Simulation summary

According to PET-OMat-S (machine-learned potential), Co3NiSn4 in R3 has a C44 of 42.42 GPa.
According to PBEsol, Ce2BiO2 in I4/mmm ((100) biaxial strain, ε∥ = +3%, ε⊥ = 0) has a spin polarization around the Fermi energy of 87.59 %, a maximum atom-resolved spin moment of 0.632 μ_B, an elastic strain energy of 15.77 meV per atom and a mean biaxial stress (tension positive) of 4.049 GPa.
At the r2SCAN level, Au3Sb in P-6m2 (remark: doubtful) shows a Fermi velocity averaged over the Fermi surface of 10.22 10⁵ m/s.
According to PBE, a 2D slab of ScInSe2Te (lattice fixed to that of ScAsSe2Te) (remark: doubtful) has a workfunction of 5.37 eV.
According to SCAN, LiAu in R-3m (remark: doubtful: it includes the strain energy of another functional's geometry) has an energy relative to the CsCl-type phase of 154.2 meV per atom.
According to PET-OMat-S (machine-learned potential), C16 Zr2Fe (under uniaxial strain of +1% in the [100] direction) has an elastic strain energy of 0.320 meV per atom and a σ (uniaxial, tension positive) of 0.487 GPa.
According to PBE, YAuO2 in P63/mmc (-1.5% biaxial strain in the (0001) plane) has a V/N of 16.5 A^3/atom.
At the vdW-DF-cx level, ordered Mg0.2Cd0.8Se in I-4m2 (under uniaxial strain of -1% in the [110] direction) shows an elastic strain energy of 0.186 meV per atom and a σ (uniaxial, tension positive) of -0.207 GPa.
At the HSE06@PBE level, a 2D slab of Bi2Te3 shows an E_vac − E_VBM of 5.69 eV.
At the PBE level, PtNi3Ge2Si2 in Pm ((001) in-plane biaxial strain of +1.5%) shows a DOS within ~0.2 eV of EF of 0.298 states/eV per atom, an elastic strain energy of 4.432 meV per atom and a mean biaxial stress (tension positive) of 3.422 GPa.
According to MS2, ordered PbS0.5Se0.5 in R-3m (remark: doubtful: it includes the strain energy of another functional's geometry) has a ΔEf of -0.53 eV per atom.
At the PBEsol level, AgPt2BiO4 in I4/mmm shows a V/N of 13.7 A^3/atom.
At the PBE level, zinc-blende CdSe in F-43m (under uniaxial strain of -3% in the [001] direction) (remark: without LO-TO splitting) shows a highest phonon wavenumber at q = 0 (without LO–TO splitting) of 159 cm⁻¹. As measured, unstrained CdSe (zincblende, F-43m) has a zone-centre TO phonon of 169 cm⁻¹ (300 K).
According to PBEsol, Ba2Fe4P3Br3 in Amm2 (-3% uniaxial strain along [100]) has a net spin moment of 0.81 μB/atom.
According to PBEsol, CdMn2ZnTe4 in Cm ((001) in-plane biaxial strain of -1%) has a longest Cd–X distance (X = first-shell neighbor) of 2.811 Å and an out-of-plane strain normal to (001) of 1.240 %.
According to PBE, GaAl5PAs5 in P3m1 ((0001) in-plane biaxial strain of -2.25%) has a length of lattice vector a of 3.658 Å, a lattice constant c of 18.61 Å, a crystal density of 4.700 g/cm^3, an average distance from each atom to its closest neighbor of 2.604 Å, a shortest bond length from P to its first coordination sphere of 2.551 Å and a longest P–X distance (X = first-shell neighbor) of 2.555 Å.
According to PBE, a sheet of SnZrS2Te2 (+0.75% biaxial strain in its plane) has a DOS within ~0.2 eV of EF of 0.290 states/eV per atom, an elastic strain energy of 0.982 meV per atom and an average in-plane stress σ2D (+ tensile, − compressive) of 0.494 N/m.
According to GFN1-xTB (tight binding), AlB7N8 in Cmm2 (under uniaxial strain of -1.5% in the [100] direction) has a calculated minimum direct energy gap of 2.564 eV.
At the PBEsol level, AuPdAl4 in Cccm shows a ΔEf of -0.42 eV per atom.
At the HSE06@PBE level, ZnSe in P6_3mc shows a calculated minimum direct energy gap of 2.129 eV. Experiment gives ZnSe (F-43m) a band gap of 2.8 eV (0 K).
According to MACE-MPA-0 (machine-learned potential), PdPtGe2 in Pmn2_1 has a bulk modulus K of 129 GPa.
According to PBE, Sc2InGaO6 in Cm (+0.75% uniaxial strain along [010]) (remark: doubtful) has a hole effective mass mh* harmonically averaged over directions of 1.642 m0.
According to PBEsol, Sc2AlN3 in Immm has a polycrystalline transverse sound velocity of 6.111 km/s and a ΘD (elastic) of 924.6 K.
At the PBE level, Tm8NiTl3 in P63mc shows a length of lattice vector a of 10.27 Å and a lattice constant c of 6.942 Å.
At the PBE level, Ag2CuSn in P2_1/m ((001) in-plane biaxial strain of -2.4%) shows a longest Sn–X distance (X = first-shell neighbor) of 3.485 Å and an out-of-plane strain normal to (001) of 4.278 %.
According to HSE06@PBE, ordered InP0.8Sb0.2 in I-4 has a calculated minimum direct energy gap of 1.025 eV.
At the LDA (VWN) level, a 2D slab of NbWS4 shows a calculated electronic band gap of 0.00 eV.
According to PBEsol, a 2D slab of TiTe2 has a DOS within ~0.2 eV of EF of 0.491 states/eV per atom and a mean 2D Young's modulus of 40.58 N/m.
According to LDA, LiIrSc2 in Fm-3m has a ΔEf of -0.68 eV per atom.
According to r2SCAN, WHfO4 in Cmmm has a DOS within ~0.2 eV of EF of 0.765 states/eV per atom.
According to WC, L12 Fe3Pt ((001) in-plane biaxial strain of +1.2%) has a calculated electronic band gap of 0.00 eV.
According to r2SCAN+rVV10, a 2D slab of Bi2Sb2SeTe2S3 (remark: doubtful) has an E_vac − E_CBM of 4.85 eV.